Computed values

Crystal, Space group, Method, Result
PbB5O7F3, Cmc21, DFT-r2SCAN, ν of the strongest IR band 997 cm-1; IR intensity of the most intense mode 2239 km/mol; sum of IR intensities 14030 km/mol; maximum polar-mode LO frequency ω_LO 1479 cm-1
BaMg2BiSb, P3m1, r2SCAN+rVV10, rms thermal displacement of Sb atoms parallel to c at 298 K 0.098 Å; √⟨u_⊥c²⟩ of Sb at 298 K 0.099 Å